Computed values

Within RPBE on rescaled r2SCAN geometries, boron trapped by the tantalum vacancy in tantalum disilicide (P6222) (B with 4 Si neighbors, incl. vacancy formation, μ_B from α-B, μ_Ta from elemental Ta) (remark: not checked against measurements) is found to have an E_sol (no ZPE) of 4.00 eV.
Re interstitial in a-Ta50Si20N30 (atom relaxed after insertion at the largest voids, unweighted mean over sites) was studied in PBEsol on r2SCAN geometries (remark: not checked against measurements; a learned potential made the glass; an estimate, as the glass settled further at some sites), where its heat of solution relative to bulk Re equals 0.91 eV.
A Sn atom occupying a Ni lattice site in nickel disilicide (Fm-3m) (chemical-potential range limited by precipitation of the pure elements or by vacancies forming spontaneously, without other compounds as competing phases) was studied in r2SCAN (remark: not checked against measurements), where its defect formation energy of dissolved Sn, Ni-rich chemical potentials, bulk Sn reference equals 5.04 eV and its defect formation energy of dissolved Sn, Si-rich chemical potentials, bulk Sn reference equals 4.71 eV.
an extra Ir atom in amorphous GeSe (charge +3, Fermi level at mid-gap, mean over cells' lowest sites) was studied in PBEsol on r2SCAN geometries (remark: not checked against measurements; a learned potential made the glass), where its heat of solution relative to bulk Ir equals 0.15 eV and its solution energy relative to a free iridium atom equals -8.23 eV.
One Ar atom in non-crystalline Ta3N5 (lowest-energy site in one cell, centered 0.3 Å from the nearest atom of the pristine glass, shortest contact Ar–Ta 2.81 Å) was studied in r2SCAN+rVV10 (remark: not checked against measurements; a learned potential made the glass; bonds of the glass change), where its dissolution energy (referenced to the free gas, negative if favorable) equals 1.78 eV and its zero-point correction to the dissolution energy equals 0.03 eV.
Within PBEsol on r2SCAN geometries, a Rh interstitial defect in zirconium(III) nitride (Fm-3m) (remark: not checked against measurements; it pushes an atom of N off its site) is found to have a heat of solution of Rh from bulk rhodium of 8.11 eV.
Within HSE06 on r2SCAN geometries, ordinary-density a-SiO2 from a bond-switching model, with one extra Ni atom (charge q = -1, E_F − E_VBM = E_g/2, mean of the per-cell minimum-energy sites) (remark: not checked against measurements; the glass is a bond-switching model) is found to have a solution energy relative to a free nickel atom of 1.02 eV.
A Fe interstitial defect in moly disilicide (I4/mmm) was studied in r2SCAN (remark: not checked against measurements; may not be converged with the cell's size), where its heat of solution of Fe from bulk iron equals 3.74 eV.
A Re atom occupying a Si lattice site in titanium monosilicide (Pnma) (chemical-potential range limited by precipitation of the pure elements or by vacancies forming spontaneously, without other compounds as competing phases) was studied in PBEsol on r2SCAN geometries (remark: not checked against measurements), where its defect formation energy of dissolved Re, Ti-rich chemical potentials, bulk Re reference equals 0.94 eV and its defect formation energy of dissolved Re, Si-rich chemical potentials, bulk Re reference equals 2.65 eV.
A Be atom occupying a Zr lattice site in zirconium boride (P6/mmm) was studied in RPBE on r2SCAN geometries (remark: not checked against measurements; may not be converged with the cell's size), where its dissolution energy of Be with elemental bulk Be and Zr as reference states equals 4.25 eV.
Within RPBE on r2SCAN geometries, Na on Ta's site in TaB2 (P6/mmm) (remark: not checked against measurements) is found to have a dissolution energy of Na with elemental bulk Na and Ta as reference states of 1.15 eV.
Within r2SCAN, Y on Al's site in IrAl (Pm-3m) (remark: not checked against measurements; the ideal crystal is unstable in this method) is found to have a dissolution energy of Y with elemental bulk Y and Al as reference states of 1.78 eV.
an extra Ni atom in organosilicate glass (SiCOH) with one methyl group to three Si (charge +2, Fermi level at mid-gap, mean over cells' lowest sites) was studied in r2SCAN+rVV10 on r2SCAN geometries (remark: not checked against measurements; the glass is a bond-switching model), where its heat of solution relative to bulk Ni equals 4.48 eV and its solution energy relative to a free nickel atom equals -0.37 eV.
A Mo atom occupying a Ti lattice site in titanium disilicide (Cmcm) was studied in optB86b-vdW on r2SCAN geometries (remark: not checked against measurements), where its dissolution energy of Mo with elemental bulk Mo and Ti as reference states equals 1.31 eV.
an extra Rh atom in amorphous SiO2 with one OH group per six Si (charge q = +3, E_F − E_VBM = E_g/2, mean of the per-cell minimum-energy sites) was studied in r2SCAN+rVV10 on r2SCAN geometries (remark: not checked against measurements; the glass is a bond-switching model), where its heat of solution relative to bulk Rh equals 9.48 eV and its solution energy relative to a free rhodium atom equals 3.69 eV.
Within r2SCAN+rVV10 on r2SCAN geometries, Ni interstitial in a-SrTiO3 (charge q = +3, E_F − E_VBM = E_g/2, mean of the per-cell minimum-energy sites) (remark: not checked against measurements; a learned potential made the glass) is found to have a heat of solution relative to bulk Ni of 1.33 eV and a solution energy relative to a free nickel atom of -3.52 eV.